{"formula": "Y2CoSi", "sg": "P21/m", "xc": "DFT (r2SCAN)", "cell volume per atom [Å³/atom]": 21.6}
{"formula": "Na3NdEr2Se6", "sg": "C2/m", "xc": "r2SCAN+rVV10", "cell volume per atom [Å³/atom]": 25.3}
{"formula": "CaRuBO5", "sg": "C2/c", "xc": "DFT (r2SCAN)", "cell volume per atom [Å³/atom]": 10.4}
{"formula": "NaHgF4", "sg": "C2/m", "xc": "DFT (r2SCAN)", "cell volume per atom [Å³/atom]": 14.1}
{"formula": "Y8Co", "sg": "P-62m", "xc": "DFT (r2SCAN)", "cell volume per atom [Å³/atom]": 30.1}
{"formula": "AcHIBr", "sg": "R3m", "xc": "r2SCAN+rVV10", "cell volume per atom [Å³/atom]": 30.2}
{"formula": "SrAcAl3O7", "sg": "Cmm2", "xc": "DFT (r2SCAN)", "cell volume per atom [Å³/atom]": 14.0}
{"formula": "Na3YPu2Te6", "sg": "C2/m", "xc": "r2SCAN+rVV10", "cell volume per atom [Å³/atom]": 32.0}
{"formula": "Sc6Ru5Si", "sg": "Cmmm", "xc": "DFT (r2SCAN)", "cell volume per atom [Å³/atom]": 16.4}
{"formula": "RhAuSn2", "sg": "P-3m1", "xc": "DFT (r2SCAN)", "cell volume per atom [Å³/atom]": 20.6}
{"formula": "MoSb2", "sg": "C2/m", "xc": "DFT (r2SCAN)", "cell volume per atom [Å³/atom]": 21.5}
{"formula": "AgMo2SbO8", "sg": "I-4", "xc": "DFT (r2SCAN)", "cell volume per atom [Å³/atom]": 12.9}
{"formula": "SrCoN", "sg": "Pnma", "xc": "DFT (r2SCAN)", "cell volume per atom [Å³/atom]": 18.3}
{"formula": "Na2GaPaS5", "sg": "Cmc21", "xc": "r2SCAN+rVV10", "cell volume per atom [Å³/atom]": 23.6}
{"formula": "Cu3Si", "sg": "Pmmn", "xc": "DFT (r2SCAN)", "cell volume per atom [Å³/atom]": 11.6}
{"formula": "Ca8InGa2", "sg": "Immm", "xc": "DFT (r2SCAN)", "cell volume per atom [Å³/atom]": 30.9}
{"formula": "Ca5In4Sn", "sg": "P4/mmm", "xc": "DFT (r2SCAN)", "cell volume per atom [Å³/atom]": 28.3}
{"formula": "CuAgIn", "sg": "Pnma", "xc": "DFT (r2SCAN)", "cell volume per atom [Å³/atom]": 16.9}
{"formula": "CsLuNiSe3", "sg": "P21/m", "xc": "r2SCAN+rVV10", "cell volume per atom [Å³/atom]": 29.1}
{"formula": "Y12Cu6Sn", "sg": "Im-3", "xc": "DFT (r2SCAN)", "cell volume per atom [Å³/atom]": 25.5}
{"formula": "ZrMn4Si2", "sg": "P42/mnm", "xc": "DFT (r2SCAN)", "cell volume per atom [Å³/atom]": 14.2}
{"formula": "Li4PbPtO6", "sg": "C2", "xc": "DFT (r2SCAN)", "cell volume per atom [Å³/atom]": 10.2}
{"formula": "Nb3Mn8Zn", "sg": "Cm", "xc": "DFT (r2SCAN)", "cell volume per atom [Å³/atom]": 14.4}
{"formula": "Y5Ru2O12", "sg": "C2/m", "xc": "DFT (r2SCAN)", "cell volume per atom [Å³/atom]": 13.0}